a-InZnO (In:Zn = 1:1), Zn atom (bonded to 4 O; 3.65 Å from the defect) at interstitial H (charge -1; as H on metal; nearest metals In at 1.9 Å, Zn at 2.0 Å, In at 2.2 Å, In at 3.0 Å and In at 3.4 Å) / r2SCAN (remark: not checked against measurements; a learned potential made the glass; usually not the lowest form at this charge; includes a lasting rearrangement of the glass; without the cell's charged background, about 0.2 eV higher per unit of positive charge; with the core hole its sign may differ) / initial-state Zn 1s binding-energy shift (relative to its element's mean in the defect-free film): 0.22 eV / initial-state Zn 1s binding-energy shift (relative to the same atom without the defect): -0.07 eV